| Compound | Space group | Method | Remark | Excess enthalpy over a mechanical mixture of P4/ncc WO3 and P4/ncc MoO3 [meV per atom] |
|---|---|---|---|---|
| Mo3WO12 | P4 | B3PW91 | doubtful: it includes the strain energy of another functional's geometry | 4.395 |
| MoWO6 | P4/n | B3PW91 | doubtful: it includes the strain energy of another functional's geometry | 6.878 |
| MoW3O12 | P4 | r²SCAN | doubtful: the cell and its end members may not have kept one structure | 2.991 |